First-principles data

## indium gallium zinc oxide (R3m, rhombohedral), Sc-for-In substitution
DD-RSH-CAM results
remark: this charge state isn't settled
shortest Sc–O bond length, q = +2: 2.02 Å
magnitude of the Sc displacement from its lattice site for defect charge +2: 0.36 Å